tetragonal CuSnP₂ (space group I4̄2d), (110) surface plane, 7.9 Å thin film by GGA-PBE -> specific surface energy 0.69 J m-2
2H-aluminum phosphide, (101̄0) surface plane, 10.0 Å thin film by r2SCAN+D3(BJ) (remark: doubtful: it includes the strain energy of another functional's geometry) -> specific surface energy 1.06 J m-2
trigonal MnNbAs₂ (space group P3̄m1), (112̄0) surface plane, 5.1 Å thin film by MACE-MPA-0 (machine-learned potential) -> specific surface energy 1.29 J m-2
cubic copper (space group Fm3̄m), (110) surface plane, 6.3 Å thin film by EAM (force field) -> specific surface energy 1.47 J m-2; vs measured: Cu (Fm-3m): mean surface energy = 1.73 J/m² (at high temperature, zero creep)
body-centered cubic molybdenum, (111) surface plane, 9.9 Å thin film by spline MEAM (force field) -> specific surface energy 3.22 J m-2; vs measured: Mo (bcc, Im-3m): mean surface energy = 2.2 J/m²
orthorhombic BaSrCuO₃ (space group Imm2), (010) surface plane, 6.0 Å thin film by LDA -> specific surface energy 1.11 J m-2
orthorhombic Al₂Cu (space group Immm), (001) surface plane, 16.6 Å thin film by PET-MAD-S 1.6 (machine-learned potential) -> specific surface energy 1.16 J m-2
orthorhombic Ca₂PtZn (space group Amm2), (010) surface plane, 4.2 Å thin film by PET-OMat-S (machine-learned potential) -> specific surface energy 0.58 J m-2